- LaCuO$_2$ [P6$_3$/mmc]: TASK (remark: doubtful) hole effective mass m$_h$* harmonically averaged over directions 3.139 mₑ
- C$_{16}$H$_8$N$_2$ [P-1], at 1 GPa: LDA hole effective mass m$_h$* harmonically averaged over directions 2.672 mₑ
- In$_2$CaF$_4$ [I4/mmm]: LDA hole effective mass m$_h$* harmonically averaged over directions 0.828 mₑ
- Sr$_2$TaNbN$_2$O$_4$ [P4cc], at 5 GPa: r²SCAN (remark: doubtful) hole effective mass m$_h$* harmonically averaged over directions 0.500 mₑ